DFT results

* Mo vacancy near the amorphous SiO2/monolayer MoS2 interface, 3.1 Å into the monolayer MoS2 from interface 2, at a site bonded to 6 S: r²SCAN+rVV10 (remark: one site in one model; shallow levels aren't counted; includes a wider rearrangement of the stack; the carrier is trapped on other atoms nearby) most stable charge state for E_F at the valence band maximum of monolayer MoS2 1 e, q_stable (E_F = E_CBM of monolayer MoS2) -2 e